F_O defect in a-Ga-Zn-O (Ga/Zn = 5/1), O position with first-shell Ga at 1.82, 1.84, 1.95 Å in the undefected host, EF at the CB minimum, (1/2)F₂ and (1/2)O₂ as energy references by r²SCAN (remark: a learned potential made the glass; not checked against measurements; one site in one model; may include the glass's own relaxation; includes a lasting rearrangement of the glass) → E^f (q = +1) -0.60 eV
HfC (hafnium(IV) carbide) (Fm3̄m), Os hopping between interstitial positions by optB86b-vdW on r2SCAN geometries (remark: not checked against measurements) → 3D migration barrier 0.97 eV, solution energy at the highest saddle point, relative to bulk Os 10.48 eV
SiGe (space group F-43m) doped with 3.7×10²⁰ cm⁻³ Zn occupying 1.56% of the Ge sublattice, periodically doped ordered alloy, neutral impurities, r2SCAN cell parameters from before doping, excluding SOC by r²SCAN (remark: the same calculation in HSE06 missed its lab check; the mass is rough, as the band is strongly mixed) → optical effective mass of the valence-band holes 0.354 m_0, unscreened Drude plasma energy 1.69 eV
atomic H on the (211) facet of Rh precovered with 1.7 MeCp ligands per square nanometre, supercell area of 1.78 nm² by optB88-vdW//rev-vdW-DF2 (remark: the same calculation in rev-vdW-DF2 missed its lab check on clean surfaces; the layer has a lower arrangement that the search missed) → H₂(g)-referenced formation energy -0.57 eV
reaction Ru(acac)2(CO)2* → Ru(CH3C(O)CC(CH3)O)(acac)(CO)2* + H* on Al-terminated RuAl(100) precovered with 22.3 Ru per nm², 1.61 nm² cell, acac: acetylacetonate by harmonic transition-state theory on r2SCAN+rVV10//rev-vdW-DF2 (remark: the same calculation in rev-vdW-DF2 missed its lab check on clean surfaces' barriers; may include the slab's own magnetism; the program warned about an electronic state; the search may have missed a lower arrangement of the layer; may be too fast, as any rise to the separated fragments isn't counted) → log10 of the forward rate constant in s⁻¹ at 200 °C 5.9, log10 of the forward rate constant in s⁻¹ at 300 °C 7.2, log10 of the forward rate constant in s⁻¹ at 400 °C 8.2
supported Ni2 cluster on the bare (101̄0) facet of ZnO in the wurtzite (B4) structure, lowest-energy geometry found, no chemical reaction with the support by GGA-PBEsol (remark: the same calculation in r2SCAN+rVV10 missed its lab check; the intact adatom is only metastable) → energy released per atom when isolated adatoms aggregate into the cluster (positive if exothermic) 0.50 eV, binding energy of one atom to the rest of the adsorbed cluster, relative to an isolated adatom (positive if bound) 0.99 eV
periodic bulk crystal of MnCl₂ (R-3m), etch reaction MnCl2(s) + PF3(g) → MnCl2(PF3)(g) by ωB97M-V//r2SCAN+rVV10 (remark: only r2SCAN+rVV10 has a lab check's verdict) → overall reaction energy per atom removed 2.21 eV
an α-In2Se3-type monolayer of In2SeTe2 (Te-In-Se-In-Te from the bottom), in a form that is polar, but stacked as AbBaC, on its own relaxed lattice by r2SCAN+rVV10 (remark: not checked against measurements) → energy relative to the polar form 13.86 meV per 5-atom cell
H-passivated Si(111) surface with one H per top-layer Si, ordered monolayer of the alkene C9H10 (Si-H* + R-CH=CH2 → Si-CH2CH2R*, R = benzyl), areal density 5.21 nm⁻², 2-molecule supercell by rev-vdW-DF2 (remark: this kind of calculation missed its lab check) → ML thickness (top atom of uncoated substrate to top atom of film, leaving out H) 8.1 Å
gaseous C6H5I, name: iodobenzene by G0W0@ωB97X-D3(BJ)//ωB97X-D3(BJ) → binding energy of occupied level 13, counted from the highest, with levels of like energy grouped 19.4 eV
pristine ruthenium (0001) surface, one impact of a neutral 75 eV Ar atom, polar angle 0°, aim offset 0.1 Å from the middle of the largest open gap between the top atoms, incoming line 1.46 Å from Ru (top) and 1.58 Å from Ru (top), 0 K substrate by r2SCAN molecular dynamics (remark: one trajectory, not a mean) → Ar projectile depth at deepest penetration (from the topmost host atom, positive downward) 0.93 Å, distance of closest approach between the projectile and any Ru atom 1.29 Å, maximum E_recoil over all Ru atoms of the slab 36.98 eV
4H-carborundum (P6₃mc), complex formed by a missing Si atom and P substituting for Si (VSi–PSi), first defect on the hexagonal (h) and second on the cubic (k) Si site, net magnetic moment 2 μB when the charge is -1 and 1 μB when it is -2 by HSE → ΔQ in the one-dimensional configuration coordinate diagram (-1/-2) 0.69 amu^½ Å, largest atomic displacement between the -1 and -2 charge states 0.06 Å
reactant-complex minimum on the gas-phase potential energy surface for the protolysis ScCl₃ + CH₃C(O)OH → Sc(CH₃C(O)O)Cl₂ + HCl, in the singlet electronic state by ωB97X-D3(BJ) → ΔS(298 K, 1 bar) relative to separated reactants -161.0 J/(mol K), Hirshfeld group charge Q of the atoms originating from the first reactant -0.25 e
activated complex for oxygen diffusion into the (111) face of palladium, θ_O = 5.0 nm⁻² (3 atoms/cell), least-bound adatom between its lowest on-surface minimum and its lowest subsurface minimum at depth ≤ 2.15 Å, rest of the adlayer still adsorbed by rev-vdW-DF2 → vertical offset of O above the highest atoms of the clean substrate 0.19 Å, O–Pd nearest-neighbour distance 1.87 Å, distance between O and its nearest O neighbour in the adsorbed layer 3.80 Å, Bader effective charge of O -0.76 e
beta-gallium sesquioxide (C2/m), complex formed by Cl substituting for O and Be substituting for Ga (ClO–BeGa), charge +2, at a 4-fold site of Ga and a 3-fold site of O, C1 symmetry, local vibrational mode: the highest of 2 by r²SCAN (remark: the ground state's spin is unsure) → KE(defect Be)/KE(mode) 0.66, modal KE fraction (O neighbour, 1.57 Å from defect Be) 0.17, modal KE fraction (O neighbour, 1.58 Å from defect Be) 0.10
β-trisilicon tetranitride, complex formed by the H interstitial and Ti substituting for Si (Hᵢ–Ti_Si), total magnetic moment 1 μB for q = 0 and 0 μB for q = -1, metastable configuration at q = 0 by DD-r2SCAN → ΔQ in the one-dimensional configuration coordinate diagram (0/-1) 3.38 amu^½ Å, largest atomic displacement between the 0 and -1 charge states 1.18 Å